First-principles data

At the hybrid DFT (HSE06) level, BaZrTeO6 (No. 163) shows a theoretical VBM–CBM gap of 4.6 eV. According to r2SCAN+rVV10, USnS3 (No. 62) has a theoretical VBM–CBM gap of 0.0 eV. At the r2SCAN+rVV10 level, Y4SbSe3 (I4/mmm) shows a theoretical VBM–CBM gap of 0.0 eV. At the hybrid DFT (HSE06) level, Ba5In2Sb6 (No. 55) shows a theoretical VBM–CBM gap of 0.5 eV. According to hybrid DFT (HSE06), Rh2Ge (Pnma) has a theoretical VBM–CBM gap of 0.0 eV. At the hybrid DFT (HSE06) level, CdPu2O8 (No. 12) shows a theoretical VBM–CBM gap of 2.5 eV. At the hybrid DFT (HSE06) level, AgVS2 (No. 12) shows a theoretical VBM–CBM gap of 0.9 eV. At the hybrid DFT (HSE06) level, CsRbCu2S2 (P21/m) shows a theoretical VBM–CBM gap of 2.6 eV. At the GW (G₀W₀@r2SCAN) level, Sc2Se3 (Fddd) shows a theoretical VBM–CBM gap of 2.0 eV. Experiment gives it a band gap of 2.13 eV. According to hybrid DFT (HSE06), columbite-type NiV2O6 (Pbcn) has a theoretical VBM–CBM gap of 3.1 eV. At the hybrid DFT (HSE06) level, Tl3AgTe2 (No. 14) shows a theoretical VBM–CBM gap of 0.9 eV. According to hybrid DFT (HSE06), Na4Pa3NpN8 (No. 166) has a theoretical VBM–CBM gap of 2.2 eV.